DFT results

AgIn5 in Cmmm, orthorhombic by PET-OMat-S (machine-learned potential) (remark: doubtful: it relaxed to a cell whose proportions differ from the given one's by over 8%) → mean atomic volume 25.5 Å^3/atom
delafossite copper indium oxide, +1.12% [0001]/[11-20] shear strain by PBEsol+D3 (remark: doubtful: the gap is so narrow that the bands may be inverted) → mh* (harmonic average over directions) 3.285 m_0